First-principles data

At the r2SCAN meta-GGA level, a Ga atom (bonded to 4 O and 1 H; to 4 O without the defect; 1.76 Å from the defect) at an O vacancy with one H 4.0 Å away (charge +1; as H on metal; the missing O was bonded to 3 Ga; the metals nearest to the vacant site are Ga at 1.7 Å, Ga at 2.1 Å, Ga at 2.4 Å, Ga at 3.0 Å and Ga at 3.4 Å) in amorphous GaZnO_x (Ga/Zn = 5/1) (remark: such values missed their lab check; a learned potential made the glass; includes a lasting rearrangement of the glass) shows a ⁷¹Ga NMR quadrupolar coupling parameter C_Q of 21.8 MHz and a quadrupolar asymmetry of 0.45.

According to r2SCAN meta-GGA, a Ga atom (neighbours O at 1.86, 1.87 and 1.89 Å; H at 1.52 Å; nearest metal Ga at 3.03 Å; 1.52 Å from the defect) at an O vacancy holding one H (charge -1; as H on metal; the missing O was bonded to 3 Ga; nearest metals Ga at 2.0 Å, Ga at 2.0 Å, Ga at 2.6 Å, In at 3.2 Å and Ga at 3.3 Å) in amorphous InGaO_x (In/Ga = 1/2) (remark: such values missed their lab check; a learned potential made the glass; metals trap two of the electrons, and in HSE06 such forms are almost never as stable as charge +1) has a ⁷¹Ga NMR quadrupolar coupling parameter C_Q of -28.0 MHz and a quadrupolar asymmetry of 0.08.

According to HSE06 on r²SCAN geometries, a Ga atom (bonded to 5 O at 1.89 to 2.02 Å) (the lower in coupling of 2 such) in Ga₂O₃ (amorphous) (pristine, quenched model 5) (remark: such values missed their lab check; a learned potential made the glass) has a ⁷¹Ga NMR quadrupolar coupling parameter C_Q of -8.3 MHz.

At the LAK on r²SCAN geometries level, a Ga atom (neighbours O at 1.86, 1.87, 1.90 and 1.91 Å; nearest metal Ga at 2.87 Å; 2.28 Å from the defect) at an O vacancy (charge +2; the missing O was bonded to 2 Ga and 1 Zn; nearest metals Ga at 2.0 Å, Ga at 2.3 Å, Zn at 2.5 Å, Ga at 3.1 Å and Ga at 3.4 Å) in amorphous GaZnO_x (Ga/Zn = 2/1) (remark: such values missed their lab check; a learned potential made the glass; includes a lasting rearrangement of the glass) shows a ⁷¹Ga NMR quadrupolar coupling parameter C_Q of -18.8 MHz and a quadrupolar asymmetry of 0.60.

According to r2SCAN meta-GGA, a Ga atom (bonded to 5 O; 2.97 Å from the defect) at interstitial H (charge -1; as H on metal; nearest metals Ga at 1.7 Å, Zn at 1.8 Å, Ga at 2.8 Å, Ga at 3.0 Å and Ga at 3.1 Å) in amorphous In-Ga-Zn-O (In:Ga:Zn = 1:4:1) (remark: such values missed their lab check; a learned potential made the glass; usually not the lowest form at this charge) has a ⁷¹Ga NMR quadrupolar coupling parameter C_Q of 15.0 MHz and a quadrupolar asymmetry of 0.80.

At the r2SCAN meta-GGA level, a Ga atom (bonded to 4 O; 3.17 Å from the defect) at an O vacancy holding one H (charge -1; as H on metal; the missing O was bonded to 2 Ga and 1 Zn; nearest metals Ga at 1.4 Å, Ga at 2.1 Å, Zn at 2.6 Å, Ga at 2.9 Å and Ga at 3.1 Å) in amorphous In-Ga-Zn-O (In:Ga:Zn = 1:2:1) (remark: such values missed their lab check; a learned potential made the glass; it may ionize in a larger cell; metals trap two of the electrons, and in HSE06 such forms are almost never as stable as charge +1) shows a ⁷¹Ga NMR quadrupolar coupling parameter C_Q of 22.1 MHz and a quadrupolar asymmetry of 0.72.

According to r2SCAN meta-GGA, a Ga atom (bonded to 4 O; 2.46 Å from the defect) at two interstitial H from a split H2 (charge 0; as one H on metal and a hydroxyl; the metals nearest to either H are Zn at 1.6 Å, Ga at 2.5 Å, Zn at 2.5 Å, Ga at 3.2 Å and In at 3.7 Å) in underdense amorphous InGaZnO₄ of density 4.75 g/cm³ (remark: such values missed their lab check; a learned potential made the glass) has a ⁷¹Ga NMR quadrupolar coupling parameter C_Q of 19.7 MHz and a quadrupolar asymmetry of 0.47.

At the LAK on r²SCAN geometries level, a Ga atom (neighbours O at 1.85, 1.87 and 1.91 Å; H at 1.55 Å; nearest metal Ga at 3.09 Å; 1.55 Å from the defect) at interstitial H (charge -1; as H on metal; nearest metals Ga at 1.6 Å, Ga at 2.5 Å, Zn at 2.7 Å, Ga at 2.8 Å and Zn at 3.0 Å) in amorphous Ga-Zn oxide (Ga:Zn = 1:1) (remark: such values missed their lab check; a learned potential made the glass; usually not the lowest form at this charge; includes a lasting rearrangement of the glass) shows a ⁷¹Ga NMR quadrupolar coupling parameter C_Q of -23.1 MHz and a quadrupolar asymmetry of 0.28.

According to r2SCAN meta-GGA, a Ga atom (bonded to 5 O; 2.79 Å from the defect) at interstitial H (charge -1; as a hydroxyl; nearest metals Ga at 2.3 Å, Ga at 2.8 Å, Ga at 2.8 Å, Ga at 2.8 Å and Ga at 3.2 Å) in amorphous In-Ga oxide (In:Ga = 1:5) (remark: such values missed their lab check; a learned potential made the glass; the structure isn't a minimum in HSE06; metals trap two of the electrons, and in HSE06 such forms are almost never as stable as charge +1) has a ⁷¹Ga NMR quadrupolar coupling parameter C_Q of -9.9 MHz and a quadrupolar asymmetry of 0.63.

According to LAK on r²SCAN geometries, a Ga atom (bonded to 5 O; 3.84 Å from the defect) at an O vacancy holding one H (charge -1; as H on metal; the missing O was bonded to 1 In, 1 Ga and 1 Zn; nearest metals Ga at 1.8 Å, Zn at 1.9 Å, Zn at 2.5 Å, In at 2.7 Å and Ga at 3.6 Å) in amorphous In-Ga-Zn-O (In:Ga:Zn = 2:1:2) (remark: such values missed their lab check; a learned potential made the glass; it may ionize in a larger cell; metals trap two of the electrons, and in HSE06 such forms are almost never as stable as charge +1) has a ⁷¹Ga NMR quadrupolar coupling parameter C_Q of -20.6 MHz.

At the HSE06 on r²SCAN geometries level, a Ga atom (bonded to 4 O; 3.98 Å from the defect) at an O vacancy holding one H (charge +1; as H on metal; the missing O was bonded to 4 In; nearest metals In at 2.0 Å, In at 2.2 Å, In at 2.4 Å, In at 2.6 Å and In at 3.3 Å) in amorphous InGaO_x (In/Ga = 3/1) (remark: such values missed their lab check; a learned potential made the glass; the sign means little, as η is near 1) shows a ⁷¹Ga NMR quadrupolar coupling parameter C_Q of -12.2 MHz.

According to LAK on r²SCAN geometries, a Ga atom (bonded to 4 O; 3.98 Å from the defect) at an O vacancy (charge 0; the missing O was bonded to 2 In and 2 Ga; nearest metals Ga at 1.6 Å, In at 2.0 Å, In at 2.2 Å, Ga at 2.2 Å and Zn at 3.5 Å) in amorphous In-Ga-Zn oxide (In:Ga:Zn = 2:3:1) (remark: such values missed their lab check; a learned potential made the glass) has a ⁷¹Ga NMR quadrupolar coupling parameter C_Q of 19.4 MHz.